First-principles data

PET-OMat-S (machine-learned potential) run on Co5Ni4 (I4/mmm) finished: Voigt–Reuss–Hill shear modulus = 97.03 GPa, modulus of elasticity (Hill average) = 247.0 GPa, C11 = 347.0 GPa, C12 = 56.21 GPa, C13 = 142.4 GPa, C33 = 255.5 GPa
HSE06+D3(BJ) run on ZrTeFI (R3m) finished: conduction-band effective mass = 0.96 m₀
PET-MAD-S 1.6 (machine-learned potential) run on Pd3Se4 (C2/m), -1.5% uniaxial strain along [100], other dimensions held finished: energy difference ΔE with respect to the unstrained lattice = 1.405 meV per atom, uniaxial tensile stress (negative in compression) = -1.551 GPa
HSE06 hybrid DFT run on RbPbRhF6 (F-43m) finished: theoretical band gap E_g = 4.0 eV
DFT (PBEsol) run on K4NiO4 (C2/m), no spin finished: average volume per atom = 17 Å3/atom
r2SCAN meta-GGA run on EuPd5 (F-43m) finished: lowest zone-center optical phonon frequency (negative if imaginary) = 52.56 1/cm
rev-vdW-DF2 run on ordered VNbS2.5Se1.5 (Pm) finished: D_calc = 4.973 g/cc, mean nearest-neighbor separation = 2.424 angstrom, unit-cell edge length a = 5.765 angstrom, lattice parameter b = 3.323 angstrom, c = 11.94 angstrom, lattice angle β of the conventional cell = 90.43 deg
HSE06 hybrid DFT run on AgScSe2 (P3m1) (remark: doubtful: it includes the strain energy of another functional's geometry) finished: formation energy = -1.3 eV/atom
WC run on Zn2HgS2Te (Cm), on the lattice of Cd2HgS2Te (remark: doubtful: the gap is so narrow that the bands may be inverted) finished: conduction-band effective mass = 0.05 m₀
rVV10 run on Pb2GeCl6 (C2/m), on the lattice of Pb2GeBr6 finished: harmonic mean of the directional hole effective masses = 1.936 m₀
MGGAC run on Hf2TiTaO8 (C2/m) finished: largest on-site spin moment = 0.872 μB
DFT (PBEsol) run on Nb2V2CN3 (Cmmm) finished: density of states within about 0.2 eV of the Fermi energy = 0.576 states/eV per atom
r2SCAN+rVV10 run on MoPt2Se3Te3 (P3m1) finished: average volume per atom = 24 Å3/atom
DFT-LDA run on ordered InP0.5As0.5 (P3m1) finished: C44 = 24.99 GPa, Voigt-Reuss-Hill Poisson ratio ν_VRH = 0.298, empirically predicted hardness H_V = 4.619 GPa, longitudinal wave speed c_L in a polycrystal = 4.444 km/s, transverse acoustic velocity v_T in polycrystalline form = 2.382 km/s, Debye temperature from elastic constants = 267.9 K
HSEsol run on CaReSb2 (P4/nmm), on the lattice of CaMnSb2 finished: theoretical band gap E_g = 0.0 eV
DFT (PBEsol) run on NbCo3B2 (P6/mmm) finished: bulk modulus K = 296 GPa